Computed values

[r2SCAN+rVV10] a single N adatom on Zn(0001): distance to the nearest Zn atom (at the easiest hop's saddle) = 1.84 Å, height above the clean surface's outermost atom (at the easiest hop's saddle) = 1.19 Å, Bader charge (at the easiest hop's saddle) = -1.35 e, magnitude of its Hirshfeld spin moment (at the easiest hop's saddle) = 0.00 μB